DFT results

tetragonal HgLi2Na6 (P4/nmm)
functional: r²SCAN
hyperbolic window width ΔE: 0.00 eV
chroma C*: 1
L*: 96
a*: 0.00
yellowness (b*): 1
lowest plasma energy ħω_p over all polarisations: 5.14 eV

Y2Ir2In (Immm)
functional: r²SCAN
hyperbolic window width ΔE: 0.00 eV
chroma C*: 7
L*: 72
a*: 6
yellowness (b*): -3
lowest plasma energy ħω_p over all polarisations: 2.99 eV

cubic PbInPd (F-43m)
functional: r²SCAN
hyperbolic window width ΔE: 0.00 eV
chroma C*: 4
L*: 90
a*: -2
yellowness (b*): 3
lowest plasma energy ħω_p over all polarisations: 7.15 eV

Ta5Mo2 (I4/mmm)
functional: r²SCAN
hyperbolic window width ΔE: 0.00 eV
chroma C*: 1
L*: 77
a*: 0.00
yellowness (b*): 1
lowest plasma energy ħω_p over all polarisations: 6.01 eV

MgPd2Zn (I4/mmm)
functional: r²SCAN
hyperbolic window width ΔE: 0.00 eV
chroma C*: 9
L*: 82
a*: 2
yellowness (b*): 8
lowest plasma energy ħω_p over all polarisations: 5.98 eV

hexagonal ZnCaGe (P63/mmc)
functional: r²SCAN
hyperbolic window width ΔE: 0.00 eV
chroma C*: 8
L*: 81
a*: -3
yellowness (b*): 7
total solar absorptance of a smooth, flat surface: 48 %

cubic NiLiSb (P-43m)
functional: r²SCAN
hyperbolic window width ΔE: 0.00 eV
chroma C*: 24
L*: 73
a*: 6
yellowness (b*): 24
lowest plasma energy ħω_p over all polarisations: 3.92 eV

hexagonal Al2Ca3Si4 (P-62m)
functional: r²SCAN
hyperbolic window width ΔE: 0.00 eV
chroma C*: 17
L*: 61
a*: 10
yellowness (b*): -14
lowest plasma energy ħω_p over all polarisations: 3.08 eV

tetragonal Ga4Zn4Au (I4/mmm)
functional: r²SCAN
hyperbolic window width ΔE: 0.00 eV
chroma C*: 2
L*: 94
a*: 1
yellowness (b*): -1
lowest plasma energy ħω_p over all polarisations: 9.04 eV

tetragonal Sn2Mg2Ca (I4/mmm)
functional: r²SCAN
hyperbolic window width ΔE: 1.14 eV
chroma C*: 7
L*: 79
a*: -2
yellowness (b*): -7
lowest plasma energy ħω_p over all polarisations: 1.45 eV

Au2SbP2 (C2/m)
functional: r²SCAN
hyperbolic window width ΔE: 0.00 eV
chroma C*: 3
L*: 76
a*: 3
yellowness (b*): 2
total solar absorptance of a smooth, flat surface: 49 %

Th4SbTe3 (Pm-3m)
functional: r²SCAN
hyperbolic window width ΔE: 0.00 eV
chroma C*: 11
L*: 62
a*: 10
yellowness (b*): 3
lowest plasma energy ħω_p over all polarisations: 4.88 eV